We ran PBEsol+DMFT on Mn5Fe in Cmmm and found that its largest local d moment surviving at long times in the paramagnet is 0.740 Bohr magnetons, its maximum equal-time d-shell moment is 2.177 Bohr magnetons and its m*/m_band is 1.893. When tetragonal Pt2ZnGa2 in P4/mbm is calculated with PBEsol, the K0 is 161 GPa. When a slab model of the (001) surface of LaAlGe2 (film thickness ~7 Å, plane indexed on the ordered lattice) is calculated with PBEsol, the unit-cell parameter a is 4.481 Å, the b is 16.34 Å, the average nearest-neighbor distance is 2.662 Å and the separation of the outermost nuclei along the surface normal is 4.882 Å. When the (010) surface plane of orthorhombic AgCu5 in Cmmm (10.9 Å thick) is calculated with r2SCAN, the electron work function is 4.6 eV. When rhombohedral TaVMoC2 in R3m is calculated with HISS+SOC, the electronic DOS in a window of about ±0.2 eV centered on the Fermi energy is 0.494 states/eV per atom. When Te substituting for P (site 1 of 2) in BaGe7P12 in R-3 (1 in 24) is calculated with r2SCAN+rVV10, the substitution energy is 1.5 eV. We ran HSE06 on the Vac_{O}^{0} defect (next to 1 In and 1 Sb) in trigonal Ba3InSb2O9 in P-3m1 (cell size N_atoms = 45) and found that its electronic DOS in a window of about ±0.4 eV centered on the Fermi energy is 0.058 states/eV per atom. We ran PBEsol on orthorhombic La3Zn2Ga in Cmmm and found that its electronic DOS in a window of about ±0.4 eV centered on the Fermi energy is 0.911 states/eV per atom.